Simulation summary

We ran GW (G₀W₀@PBE) on WZ AlAs (+2.4% biaxial strain in the (10-10) plane) and found that its theoretical bandgap energy is 2.00 eV. In the lab, unstrained AlAs (F-43m) shows a band gap of 2.16 eV (approximate).
We ran LDA on MgZnS₁₀ (space group C2/m, #12) and found that its theoretical bandgap energy is 0.72 eV.
We ran PBE on a two-dimensional crystal of GaSe and found that its theoretical bandgap energy is 1.81 eV.
We ran GW (G₀W₀@LDA) on cubic perovskite SrHfO₃ and found that its theoretical bandgap energy is 5.79 eV. Experiment gives it a band gap of 6.1 eV (cubic perovskite).
When CdMg₃O₄ (space group Cm, #8) (+3.6% shear strain between [010] and [001]) is calculated with r2SCAN, the theoretical bandgap energy is 2.26 eV.
When SnZnO₂ (space group P4mm, #99) is calculated with rVV10, the theoretical bandgap energy is 1.43 eV.
When Ga₂AlAs₃ (space group Imm2, #44) (+1.5% biaxial strain in the (001) plane, other dimensions held) is calculated with HSE06@PBE, the theoretical bandgap energy is 1.39 eV.
When Zn₄As₂S (space group P3m1, #156) is calculated with PBEsol, the theoretical bandgap energy is 0.00 eV.